DFT results

Q: What does r²SCAN+rVV10, averaged at 300 K give for SnP2S6 in R3, rhombohedral?
A: The average effective mass of holes is 1.169 m0.

Task: estimate the evGW0 from PBE result for potassium azide in C2/m, monoclinic.
Answer: Eg^dir (evGW₀) 8.06 eV

Task: estimate the an independent-particle absorption spectrum (r²SCAN, shifted to G0W0's gap) result for Mo2Sb3O9(BO3) in P1, triclinic (gap: G0W0, wavelength: 589, thickness: 500).
Answer: computed energy of the absorption threshold above the fundamental gap 0.16 eV, n(589 nm) 2.11 and Δn(589 nm) 0.124

Task: estimate the rev-vdW-DF2 result for Cs2Au2Cl5 in P-1.
Answer: volume per atom 32 Å3/atom

Task: estimate the r²SCAN+rVV10 result for Ti3AuO in Pm-3m, cubic.
Answer: EFG asymmetry parameter η at Ti 0.00 and quadrupolar coupling constant CQ for ⁴⁹Ti 6.60 MHz

Task: estimate the HSE result for K2AgSbS3 in Cm, monoclinic.
Answer: volume per atom 30 Å3/atom

Q: What does r²SCAN+rVV10 give for vacancy-ordered double perovskite rubidium hexabromoplatinate in Fm-3m, cubic?
A: The volume per atom is 31 Å3/atom.

Q: What does GGA-PBE give for Sn3RuMoO4 in R3m, rhombohedral?
A: The volume per atom is 17 Å3/atom.